[DFT-r2SCAN] Si2N2O (disilicon dinitride oxide), lattice Si atom given an initial recoil energy, sinoite-type, a > b > c, 3 N + 1 O coordinated site, 200 atoms, T = 0 K, PKA direction [-1 -0.34 0.94], 36° off the closest bond, passing 0.9 Å from the N atom 3.8 Å ahead, one run with a 32.6 eV recoil (remark: not checked against measurements; run without spin, though a magnetic state lies lower): energy stored in the relaxed damage = 15.86 eV
[HSE06 on r2SCAN geometries] GaSb (gallium(III) antimonide) in No. 216, lattice Ga atom given an initial recoil energy, PKA coordinated by 4 Sb, 144-atom supercell, 0 K, recoil about 3° off [110] and 38° from the direction to a bonded neighbor, impact parameter 0.2 Å with the Ga atom 4.3 Å ahead, single trajectory, PKA energy 8.29 eV (remark: not checked against measurements): energy stored in the relaxed damage = 4.65 eV
[HSE06 on r2SCAN geometries] AlSb (aluminium antimonide) in No. 216, lattice Sb atom given an initial recoil energy, PKA bonded to 4 Al, 144-atom supercell, T = 0 K, recoil about 3° off [-1-1-1] and 3° from the direction to a bonded neighbor, impact parameter 0.1 Å with the Al atom 2.7 Å ahead, single trajectory at a PKA energy of 10.9 eV (remark: not checked against measurements): energy stored in the relaxed damage = 4.92 eV
[RPBE on r2SCAN geometries] Sb2Te3 (antimony tritelluride), lattice Te atom given an initial recoil energy, tetradymite structure, 6 bonded Sb neighbours, 140-atom simulation cell, 0 K, lattice from r2SCAN+rVV10, PKA velocity along [0.09 0.91 -1 -0.23], misaligned 41° from the nearest bond direction, straight-line closest approach 0.9 Å to the Te atom 4.3 Å downstream, single MD trajectory after a 17.2 eV recoil (remark: not checked against measurements): energy stored in the relaxed damage = 3.39 eV
[RPBE on r2SCAN geometries] BN (boron nitride) in No. 216, lattice N atom given an initial recoil energy, primary knock-on atom with 4 bonds to B, initial kinetic energy 32.6 eV, directed along [0.75 0.4 1], 54° from head-on with a bonded neighbor, aimed 0.9 Å wide of the N atom 2.4 Å ahead, one 184-atom simulation at 0 K (remark: not checked against measurements): energy stored in the relaxed damage = 14.39 eV
[HSE06 on r2SCAN geometries] WSe2 (tungsten(IV) selenide), lattice W atom given an initial recoil energy, 2H polytype, 6-fold Se-coordinated, 150-atom supercell at 0 K, r2SCAN+rVV10 lattice constants, recoil along [0.69 0.31 -1 -0.51], 31° from the nearest bond direction, impact parameter 1.3 Å to the Se atom 2.2 Å ahead, single trajectory at a 27.1 eV recoil (remark: not checked against measurements): energy stored in the relaxed damage = 9.86 eV
[DFT-r2SCAN] HfO2 (hafnium dioxide), lattice O atom given an initial recoil energy, baddeleyite-type monoclinic phase with a < b < c and β = 99°, 192-atom cell, T = 0 K, one run, primary knock-on atom bonded to 3 Hf, launched with 22.6 eV at ~3° off [010] and 40° from head-on with a bonded neighbour, aimed to miss the O atom 2.5 Å ahead by 1.2 Å (remark: not checked against measurements): energy stored in the relaxed damage = 4.97 eV
[DFT-r2SCAN] indium gallium arsenide InGaAs2, lattice In atom given an initial recoil energy, CuAu-ordered zinc-blende lattice, recoiling atom coordinated by 4 As, 144-atom supercell at 0 K, launched along [-0.52 -0.3 1] (24° from the nearest bonded neighbour), 1.1 Å impact parameter on the As atom 2.4 Å ahead, one trajectory, recoil energy 17.2 eV (remark: not checked against measurements): energy stored in the relaxed damage = 5.08 eV
[PBEsol on r2SCAN geometries] WS2 (tungsten disulphide), lattice W atom given an initial recoil energy, 2H polytype, 6-fold S-coordinated, 150-atom supercell at 0 K, r2SCAN+rVV10 lattice constants, recoil along [-0.32 1 -0.68 -0.47], 16° from the nearest bond direction, impact parameter 0.7 Å to the S atom 2.3 Å ahead, single trajectory at a 18.8 eV recoil (remark: not checked against measurements): energy stored in the relaxed damage = 9.26 eV